Compound; System; Functional; Remark; Molecular adsorption energy (negative if bound) [eV]
clean Ru(0001); 1-hexyne adsorbed, 1.01 nm² periodic slab model; rev-vdW-DF2//r2SCAN+rVV10; this method missed its lab check on desorption; -3.35
β-Si3N4(0001) surface terminated with 6.0 OH nm⁻² and 6.0 NH nm⁻²; bis(cyclopentadienyl)dimethylhafnium adsorbed, 1.50 nm² periodic slab model; HSE06-D3(BJ)//r2SCAN+rVV10; "not checked against measurements; the slab has a lower form"; -0.78
bare W(110); "HfCl4 adsorbed on a full inhibitor layer of HCOOH (bound by HCOOH → CHO2* + ½ H2; 7.4 per nm²), less one molecule per cell,, 1.48 nm² cell"; rev-vdW-DF2//r2SCAN+rVV10; not checked against measurements; -1.55
amorphous MoO3 surface bearing 4.1 OH groups per square nanometer, a model of the native oxide on Mo metal; ethanol adsorbed, 1.46 nm² periodic slab model; ωB97M-V//r2SCAN+rVV10; "not checked against measurements; one patch of a glass that a learned potential made"; -1.02
pristine TiN(100); "MoO2Cl2 adsorbed on a full inhibitor layer of trimethoxy(phenyl)silane (bound by SiPh(OMe)3 → SiC8H11O2* + CH3O*; 1.1 per nm²), less one molecule per cell,, 1.78 nm² periodic slab model"; rev-vdW-DF2//r2SCAN+rVV10; not checked against measurements; -4.40
non-crystalline SiO2 with 4.1 surface OH groups per square nanometer; "Mo(CO)6 adsorbed on a full inhibitor layer of trimethoxy(propyl)silane (bound by Si(nPr)(OMe)3 + H* → SiC5H13O2* + CH4O; 2.8 per nm²), 1.45 nm² periodic slab model"; ωB97M-V//r2SCAN+rVV10; "not checked against measurements; one patch of a glass that a learned potential made; the slab has a lower form"; -0.48
non-crystalline Al2O3 with 7.2 surface OH groups per square nanometer; "MoO2Cl2 adsorbed on a full inhibitor layer of butyl(dimethylamino)dimethylsilane (bound by SiMe2(nBu)(NMe2) + H* → SiC6H15* + C2H7N; 2.7 per nm²), less one molecule per cell,, 1.11 nm² periodic slab model"; HSE06-D3(BJ)//r2SCAN+rVV10; "not checked against measurements; includes a rearrangement of the surface; one patch of a glass that a learned potential made; the reference layer relaxed to a lower form; the slab has a lower form"; -1.15
AlN(0001) with θ(NH2) = 0.75 and θ(NH3) = 0.25 per top-layer Al atom; (benzene)(1,3-cyclohexadiene)ruthenium adsorbed, 1.00 nm² periodic slab model; HSE06-D3(BJ)//r2SCAN+rVV10; "not checked against measurements; the polar slab has an unscreened field"; -0.67
amorphous HfO2 with 6.7 OH per nm²; PH3 adsorbed, 1.19 nm² cell; r2SCAN+rVV10; "not checked against measurements; one patch of a glass that a learned potential made"; -0.59
clean Cu(111); "pentakis(dimethylamido)tantalum adsorbed on a full inhibitor layer of butanethiol (bound by BuSH → C4H9S* + ½ H2; 6.1 per nm²), 1.48 nm² periodic slab model"; r2SCAN+rVV10; not checked against measurements; -0.50
clean Mo(110); "bis(ethylbenzene)molybdenum adsorbed on a full inhibitor layer of acetic acid (bound by AcOH → C2H3O* + O* + ½ H2; 3.9 per nm²), less one molecule per cell,, 1.54 nm² periodic slab model"; rev-vdW-DF2//r2SCAN+rVV10; "not checked against measurements; the adsorbed precursor is ionized, so this holds only at about one per cell"; -1.49
OH-covered Cu2O(100) (5.6 bridging OH per nm²), a model for native Cu oxide; "HfCl4 adsorbed on a full inhibitor layer of butanethiol (bound by BuSH + OH* → C4H9S* + H2O; 5.6 per nm²), less one molecule per cell,, 1.43 nm² periodic slab model"; rev-vdW-DF2//r2SCAN+rVV10; not checked against measurements; -0.36
bare C54-TiSi2(001); MoO2Br2 adsorbed, 1.57 nm² cell; optB88-vdW//r2SCAN+rVV10; "not checked against measurements; includes a rearrangement of the surface; the slab has a lower form"; -5.49